Simulation summary

| compound | functional | remark | result |
|---|---|---|---|
| Pm-3m CsPbBr3(100) on Pnma YF3(010) | r2SCAN+rVV10 with HSE06 band edges | - | valence band offset ΔEv (positive if lower in YF3) 5.38 eV |
| P41212 SiO2(101) on monolayer GaSe | r2SCAN+rVV10 | an idealized interface; this method failed its lab check | relaxed-ion inverse interface capacitance -3.9 m²/F; interface contribution to EOT (relaxed ions) -1.3 angstrom |
| Cmc21 Si2N2O(010) on R-3m YOF(0001) | r2SCAN+rVV10 | - | work of separation 1.36 J m-2; minimum interfacial distance 1.66 angstrom; dipole-induced potential shift at the interface 1.87 eV |
| film of Nb(110) on MgTiO3(0001) | r2SCAN+rVV10 | - | interfacial distance 1.63 angstrom |